Calculated properties

PtCo2NiIrAl5 (Cm, no. 8); GGA-PBEsol; mean distance from Ni to its 8 nearest neighbours: 2.493 Å; mean distance from Ir to its 8 nearest neighbours: 2.553 Å